DFT results

Si vacancy near the SiO2/Si0.75Ge0.25(001) interface (Si0.75Ge0.25 strained to Si), 5.0 Å into the Si0.75Ge0.25 from interface 1, at a site bonded to 1 Ge + 3 Si by TASK (remark: one site in one model; one charge is only metastable; a nearby site is lower; a lower state of another sort isn't counted; not converged with the cell's size; the same calculation in HSE06 missed its lab check) -> E(+1/0) − E_V, with E_V of Si0.75Ge0.25 -0.19 eV
Se on Si's site near the interface of pseudomorphic Si0.75Ge0.25 on Si(001), 2.0 Å into the Si from interface 1, at a site bonded to 4 Si by HISS (remark: one site in one model; the same calculation in HSE06 missed its lab check) -> E(+2/+1) − E_V, with E_V of Si0.75Ge0.25 0.50 eV, E(+1/0) − E_V, with E_V of Si0.75Ge0.25 0.91 eV
V_Si near the interface of HfO2/SiO2 on Si0.75Ge0.25(001) strained to Si, 7.3 Å into the Si0.75Ge0.25 from interface 4, the lower (001) face of Si0.75Ge0.25 against SiO2, at a site bonded to 1 Ge + 3 Si by HSE06 hybrid DFT (remark: one site in one model; a nearby site is lower; a lower state of another sort isn't counted; includes a wider rearrangement of the stack; the carrier is trapped on other atoms nearby; this method missed its lab check) -> E(+1/0) − E_V, with E_V of Si0.75Ge0.25 0.02 eV, CTL (+1/0) depth below the Si0.75Ge0.25 CBM 0.89 eV, thermodynamic charge-state transition energy (+1/0) measured from the valence band top of amorphous HfO2 3.50 eV, separation between the amorphous HfO2 conduction-band edge and the +1/0 trap level, E_C − E_t 2.06 eV, thermodynamic charge-state transition energy (+1/0) measured from the valence band top of amorphous SiO2 4.06 eV, separation between the amorphous SiO2 conduction-band edge and the +1/0 trap level, E_C − E_t 3.41 eV